DFT results

Task: estimate the r2SCAN0 result for In₆N₅As in No. 157.
Answer: calculated largest gap near E_F 1.349 eV and calculated gap between the highest occupied and lowest unoccupied levels 1.349 eV